Computed values

* MgIn$_{12}$Sn$_{3}$ in P4/mmm, no. 123: DFT (r2SCAN) CIELAB lightness L* 95, redness (a*) 0.00, CIELAB yellow-blue coordinate b* 0.00, C* (CIELAB color) 0.00
* PdAl6 in Cmcm: DFT (r2SCAN) CIELAB lightness L* 92, redness (a*) 0.00, CIELAB yellow-blue coordinate b* 2, C* (CIELAB color) 2
* SrLaMg$_{4}$Pt$_{2}$ in Amm2, no. 38: DFT (r2SCAN) CIELAB lightness L* 81, redness (a*) -1, CIELAB yellow-blue coordinate b* 6, C* (CIELAB color) 6
* Y2Pd4AlGe3 in P-4m2: DFT (r2SCAN) CIELAB lightness L* 77, redness (a*) 2, CIELAB yellow-blue coordinate b* 11, C* (CIELAB color) 11
* SrAg$_{2}$Ga$_{2}$ in I4/mmm, no. 139: DFT (r2SCAN) CIELAB lightness L* 84, redness (a*) 3, CIELAB yellow-blue coordinate b* -2, C* (CIELAB color) 4
* Ca$_{2}$NiRhSi$_{2}$ in P$\bar{4}$m2, no. 115: DFT (r2SCAN) CIELAB lightness L* 76, redness (a*) -4, CIELAB yellow-blue coordinate b* 11, C* (CIELAB color) 12
* HfZr$_{3}$Bi$_{2}$P$_{2}$ in P3m1, no. 156: DFT (r2SCAN) CIELAB lightness L* 74, redness (a*) 0.00, CIELAB yellow-blue coordinate b* 2, C* (CIELAB color) 2
* Nb5Ga2Al in I4/mcm: DFT (r2SCAN) CIELAB lightness L* 77, redness (a*) 0.00, CIELAB yellow-blue coordinate b* 2, C* (CIELAB color) 2
* tI32-BaGe$_{3}$: DFT (r2SCAN) CIELAB lightness L* 81, redness (a*) -1, CIELAB yellow-blue coordinate b* 4, C* (CIELAB color) 4
* Cu$_{2}$SF in R$\bar{3}$m, no. 166: DFT (r2SCAN) CIELAB lightness L* 49, redness (a*) -25, CIELAB yellow-blue coordinate b* 0.00, C* (CIELAB color) 25
* BaTaS$_{3}$ in Pm$\bar{3}$m, no. 221: DFT (r2SCAN) CIELAB lightness L* 54, redness (a*) 0.00, CIELAB yellow-blue coordinate b* -20, C* (CIELAB color) 20
* Mn$_{2}$GaGe in I4mm, no. 107: DFT (r2SCAN) CIELAB lightness L* 79, redness (a*) -1, CIELAB yellow-blue coordinate b* 2, C* (CIELAB color) 2
* ScMg$_{3}$Ir$_{8}$ in P3m1, no. 156: DFT (r2SCAN) CIELAB lightness L* 84, redness (a*) -3, CIELAB yellow-blue coordinate b* 4, C* (CIELAB color) 5
* InGa$_{6}$Sn$_{2}$ in C2/m, no. 12: DFT (r2SCAN) CIELAB lightness L* 91, redness (a*) 0.00, CIELAB yellow-blue coordinate b* 0.00, C* (CIELAB color) 1
* Ti5Ga2Al in I4/mmm: DFT (r2SCAN) CIELAB lightness L* 77, redness (a*) -1, CIELAB yellow-blue coordinate b* 3, C* (CIELAB color) 3
* Ti$_{10}$ZnSb$_{5}$ in I422, no. 97: DFT (r2SCAN) CIELAB lightness L* 72, redness (a*) 4, CIELAB yellow-blue coordinate b* 4, C* (CIELAB color) 5
* Sc$_{2}$TiRh$_{5}$B$_{2}$ in P4/mbm, no. 127: DFT (r2SCAN) CIELAB lightness L* 73, redness (a*) 1, CIELAB yellow-blue coordinate b* -2, C* (CIELAB color) 2
* MgRh$_{4}$Ir$_{3}$ in C2/m, no. 12: DFT (r2SCAN) CIELAB lightness L* 90, redness (a*) 0.00, CIELAB yellow-blue coordinate b* 3, C* (CIELAB color) 3
* ScPd$_{6}$Cu$_{5}$ in Cmmm, no. 65: DFT (r2SCAN) CIELAB lightness L* 81, redness (a*) 0.00, CIELAB yellow-blue coordinate b* 2, C* (CIELAB color) 2
* RhBi$_{3}$Te in P2$_{1}$/m, no. 11: r2SCAN+rVV10 CIELAB lightness L* 78, redness (a*) 0.00, CIELAB yellow-blue coordinate b* 0.00, C* (CIELAB color) 1
* Hf4Ti3 in P63/m: DFT (r2SCAN) CIELAB lightness L* 81, redness (a*) -1, CIELAB yellow-blue coordinate b* 3, C* (CIELAB color) 3
* BaPdZn in P$\bar{6}$m2, no. 187: DFT (r2SCAN) CIELAB lightness L* 79, redness (a*) -2, CIELAB yellow-blue coordinate b* 9, C* (CIELAB color) 9
* Cs2YHg3F12 in R-3m: DFT (r2SCAN) CIELAB lightness L* 25, redness (a*) -8, CIELAB yellow-blue coordinate b* 2, C* (CIELAB color) 8
* Y$_{3}$MgRh$_{4}$ in R$\bar{3}$m, no. 166: DFT (r2SCAN) CIELAB lightness L* 75, redness (a*) 4, CIELAB yellow-blue coordinate b* 14, C* (CIELAB color) 15